Calculated properties

Crystal & Space group & System & Method & Result & expt. \\
\hline
MgAl$_{2}$SnO$_{6}$ & P$\bar{3}$m1 & pressurized to 6 GPa & HSE06+D3 & threshold energy for strong absorption (10 per micrometer) 6.525 eV; spectral reflectance at 589 nm 7.320 %; n at 589 nm 1.742; extinction coefficient at 589 nm 0.015; n at 193 nm 1.921; extinction coefficient at 193 nm 0.142 & - \\
InO & P4$_{1}$2$_{1}$2 & - & mTASK & threshold energy for strong absorption (10 per micrometer) 4.029 eV; spectral reflectance at 589 nm 9.609 %; n at 589 nm 1.899; extinction coefficient at 589 nm 0.000; n at 193 nm 1.480; extinction coefficient at 193 nm 0.871 & - \\
Sn2BiGaSe2S3 & Cm & on the lattice of Sn2BiSbSe2S3 & GGA-PBEsol & threshold energy for strong absorption (10 per micrometer) 1.507 eV; spectral reflectance at 589 nm 49.81 %; n at 589 nm 4.530; extinction coefficient at 589 nm 2.349; n at 193 nm 1.294; extinction coefficient at 193 nm 1.891 & - \\
FeGaO$_{3}$ & P6$_{3}$/mmc & - & HSE & threshold energy for strong absorption (10 per micrometer) 4.137 eV; spectral reflectance at 589 nm 12.74 %; n at 589 nm 2.110; extinction coefficient at 589 nm 0.000; n at 193 nm 1.976; extinction coefficient at 193 nm 1.180 & - \\
gamma-Si$_{3}$N$_{4}$ & Fd$\bar{3}$m & biaxial ε$_{∥}$ = +3%, (111) plane & TM & threshold energy for strong absorption (10 per micrometer) 5.415 eV; spectral reflectance at 589 nm 16.70 %; n at 589 nm 2.382; extinction coefficient at 589 nm 0.000; n at 193 nm 3.147; extinction coefficient at 193 nm 0.515 & unstrained Si3N4 (hexagonal): refractive index = 2.04 (at 589.3 nm) \\
Pb$_{2}$Sn$_{2}$S$_{3}$Te & Cm & - & GGA-PBEsol & threshold energy for strong absorption (10 per micrometer) 0.870 eV; spectral reflectance at 589 nm 59.24 %; n at 589 nm 5.253; extinction coefficient at 589 nm 3.529; n at 193 nm 1.110; extinction coefficient at 193 nm 1.735 & - \\
BaZn$_{2}$Si$_{2}$O$_{7}$ & Cmcm & +1.5% shear, axes [100] and [001] & r²SCAN & threshold energy for strong absorption (10 per micrometer) 5.795 eV; spectral reflectance at 589 nm 6.933 %; n at 589 nm 1.715; extinction coefficient at 589 nm 0.000; n at 193 nm 1.936; extinction coefficient at 193 nm 0.250 & - \\
Yb4P2O & I4/mmm & - & r²SCAN & threshold energy for strong absorption (10 per micrometer) 2.510 eV; spectral reflectance at 589 nm 25.53 %; n at 589 nm 3.017; extinction coefficient at 589 nm 0.265; n at 193 nm 1.696; extinction coefficient at 193 nm 1.638 & - \\
MgHfSi$_{2}$O$_{7}$ & C2 & - & SCAN+rVV10 & threshold energy for strong absorption (10 per micrometer) 6.459 eV; spectral reflectance at 589 nm 7.761 %; n at 589 nm 1.772; extinction coefficient at 589 nm 0.000; n at 193 nm 2.313; extinction coefficient at 193 nm 0.123 & - \\
Ga$_{2}$AlB$_{2}$N$_{5}$ & R3m & - & HSE & threshold energy for strong absorption (10 per micrometer) 5.771 eV; spectral reflectance at 589 nm 13.53 %; n at 589 nm 2.164; extinction coefficient at 589 nm 0.000; n at 193 nm 2.676; extinction coefficient at 193 nm 0.320 & - \\
tetragonal SrSnO$_{3}$ & I4/mcm & -3.6% strain applied along the [110] axis & r2SCAN+D3(BJ) & threshold energy for strong absorption (10 per micrometer) 4.370 eV; spectral reflectance at 589 nm 11.12 %; n at 589 nm 2.001; extinction coefficient at 589 nm 0.000; n at 193 nm 2.297; extinction coefficient at 193 nm 0.304 & - \\
In3Al3As5Sb & P3m1 & - & LAK & threshold energy for strong absorption (10 per micrometer) 2.510 eV; spectral reflectance at 589 nm 31.17 %; n at 589 nm 3.511; extinction coefficient at 589 nm 0.236; n at 193 nm 1.299; extinction coefficient at 193 nm 2.561 & - \\
K2NiF4-type Ca$_{2}$GeO$_{4}$ & I4/mmm & +1.5% (100) biaxial strain, out-of-plane dimension fixed & HSE & threshold energy for strong absorption (10 per micrometer) 6.224 eV; spectral reflectance at 589 nm 8.693 %; n at 589 nm 1.836; extinction coefficient at 589 nm 0.000; n at 193 nm 2.193; extinction coefficient at 193 nm 0.190 & - \\
Mg5HgS4Se2 & P3m1 & -4.5% biaxial strain in the (11-20) plane, other dimensions held & GGA-PBEsol & threshold energy for strong absorption (10 per micrometer) 3.405 eV; spectral reflectance at 589 nm 17.85 %; n at 589 nm 2.456; extinction coefficient at 589 nm 0.125; n at 193 nm 2.368; extinction coefficient at 193 nm 1.864 & - \\
CH$_{6}$N$_{3}$O$_{4}$Re & P$\bar{1}$ & pressurized to 6 GPa & r2SCAN+rVV10 & threshold energy for strong absorption (10 per micrometer) 4.412 eV; spectral reflectance at 589 nm 12.39 %; n at 589 nm 2.086; extinction coefficient at 589 nm 0.000; n at 193 nm 2.077; extinction coefficient at 193 nm 0.600 & - \\
BaAgPO$_{4}$ & P$\bar{4}$2$_{1}$m & - & GGA-PBEsol & threshold energy for strong absorption (10 per micrometer) 4.871 eV; spectral reflectance at 589 nm 9.027 %; n at 589 nm 1.859; extinction coefficient at 589 nm 0.000; n at 193 nm 1.996; extinction coefficient at 193 nm 0.623 & - \\
CuSiBiS & R3m & - & PBE0 & threshold energy for strong absorption (10 per micrometer) 2.515 eV; spectral reflectance at 589 nm 32.81 %; n at 589 nm 3.660; extinction coefficient at 589 nm 0.271; n at 193 nm 2.094; extinction coefficient at 193 nm 2.034 & - \\
chalcopyrite AgGaS$_{2}$ & - & - & r²SCAN & threshold energy for strong absorption (10 per micrometer) 2.974 eV; spectral reflectance at 589 nm 22.00 %; n at 589 nm 2.759; extinction coefficient at 589 nm 0.140; n at 193 nm 2.570; extinction coefficient at 193 nm 1.544 & refractive index = 2.32 (chalcopyrite) \\
ZnGeO$_{3}$ & Pnma & - & TASK & threshold energy for strong absorption (10 per micrometer) 5.149 eV; spectral reflectance at 589 nm 9.975 %; n at 589 nm 1.923; extinction coefficient at 589 nm 0.000; n at 193 nm 2.148; extinction coefficient at 193 nm 0.280 & - \\
B6As5Sb & Pm & - & r²SCAN & threshold energy for strong absorption (10 per micrometer) 3.346 eV; spectral reflectance at 589 nm 29.12 %; n at 589 nm 3.344; extinction coefficient at 589 nm 0.004; n at 193 nm 2.473; extinction coefficient at 193 nm 3.619 & - \\
Ca$_{3}$As$_{2}$ & P6$_{3}$/mmc & - & TASK & threshold energy for strong absorption (10 per micrometer) 3.394 eV; spectral reflectance at 589 nm 16.31 %; n at 589 nm 2.355; extinction coefficient at 589 nm 0.000; n at 193 nm 1.753; extinction coefficient at 193 nm 1.774 & - \\
BiSeI & P2$_{1}$/m & - & LDA & threshold energy for strong absorption (10 per micrometer) 1.938 eV; spectral reflectance at 589 nm 44.41 %; n at 589 nm 4.887; extinction coefficient at 589 nm 0.712; n at 193 nm 0.909; extinction coefficient at 193 nm 1.285 & - \\
Sb2STe2 & P2/m & - & r2SCAN+D3(BJ) & threshold energy for strong absorption (10 per micrometer) 0.938 eV; spectral reflectance at 589 nm 61.47 %; n at 589 nm 5.121; extinction coefficient at 589 nm 3.962; n at 193 nm 0.982; extinction coefficient at 193 nm 1.563 & - \\
Ca$_{2}$Bi$_{2}$O$_{7}$ & C2/m & - & GGA-PBEsol & threshold energy for strong absorption (10 per micrometer) 1.728 eV; spectral reflectance at 589 nm 22.94 %; n at 589 nm 2.338; extinction coefficient at 589 nm 0.997; n at 193 nm 2.192; extinction coefficient at 193 nm 0.521 & - \\
MgGa$_{2}$SnN$_{4}$ & Amm2 & - & MS1 & threshold energy for strong absorption (10 per micrometer) 2.759 eV; spectral reflectance at 589 nm 19.55 %; n at 589 nm 2.547; extinction coefficient at 589 nm 0.289; n at 193 nm 2.588; extinction coefficient at 193 nm 1.254 & - \\
SrLa$_{2}$PbO$_{6}$ & R$\bar{3}$ & - & GGA-PBEsol & threshold energy for strong absorption (10 per micrometer) 3.032 eV; spectral reflectance at 589 nm 16.29 %; n at 589 nm 2.353; extinction coefficient at 589 nm 0.000; n at 193 nm 1.861; extinction coefficient at 193 nm 1.537 & - \\
Cs$_{2}$LiRhF$_{6}$ & Fm$\bar{3}$m & - & r2SCANh & threshold energy for strong absorption (10 per micrometer) 6.556 eV; spectral reflectance at 589 nm 5.858 %; n at 589 nm 1.639; extinction coefficient at 589 nm 0.000; n at 193 nm 2.068; extinction coefficient at 193 nm 0.066 & - \\
Au2HgSiS3Se & Cm & - & GW (G0W0 from HSE06) & threshold energy for strong absorption (10 per micrometer) 3.102 eV; spectral reflectance at 589 nm 23.43 %; n at 589 nm 2.876; extinction coefficient at 589 nm 0.037; n at 193 nm 2.018; extinction coefficient at 193 nm 1.778 & - \\
Sb$_{2}$S$_{3}$ & P2$_{1}$/m & - & r2SCANh & threshold energy for strong absorption (10 per micrometer) 1.926 eV; spectral reflectance at 589 nm 45.86 %; n at 589 nm 5.017; extinction coefficient at 589 nm 0.930; n at 193 nm 1.352; extinction coefficient at 193 nm 2.051 & Sb2S3 (amorphous): refractive index = 3.148 (at 633 nm, ellipsometry) \\
Ba$_{3}$In$_{2}$O$_{6}$ & I4/mmm & biaxial ε$_{∥}$ = -2.4%, (001) plane & SCAN0 & threshold energy for strong absorption (10 per micrometer) 4.223 eV; extinction coefficient at 589 nm 0.000; n at 193 nm 2.235; extinction coefficient at 193 nm 0.291 & - \\
B$_{6}$NP$_{5}$ & Pmm2 & - & HSE & threshold energy for strong absorption (10 per micrometer) 4.442 eV; spectral reflectance at 589 nm 23.28 %; n at 589 nm 2.865; extinction coefficient at 589 nm 0.006; n at 193 nm 4.204; extinction coefficient at 193 nm 1.352 & - \\
Bi$_{3}$GaS$_{3}$Te$_{3}$ & Pm & - & r2SCANh & threshold energy for strong absorption (10 per micrometer) 2.184 eV; spectral reflectance at 589 nm 42.04 %; n at 589 nm 4.660; extinction coefficient at 589 nm 0.354; n at 193 nm 0.930; extinction coefficient at 193 nm 1.890 & - \\